HSE06 on r²SCAN geometries gives an O atom (bonded to 1 In, 1 Ga and 1 Zn at 1.87 to 2.12 Å) in a-InGaZnO₄ at a low density of 4.75 g/cm³ (pristine, quenched model 4) (remark: such values missed their lab check; a learned potential made the glass) a ¹⁷O quadrupolar coupling constant C_Q of 5.03 MHz.